r2SCAN+rVV10 predicts that GaSi2AsTe6 in R3, no. 146 has a mass per unit volume of 5.50 g cm⁻³, a signed distance to the hull of all other phases (positive above) of 25 meV atom⁻¹ and a crystal binding energy relative to isolated atoms of 3.20 eV atom⁻¹.
r2SCAN meta-GGA gives Cu5Zn4Al in P4/m, no. 83 a mass per unit volume of 8.04 g cm⁻³, a signed distance to the hull of all other phases (positive above) of 16 meV atom⁻¹, a crystal binding energy relative to isolated atoms of 3.04 eV atom⁻¹ and a D(E_F) of 0.21 per eV per atom.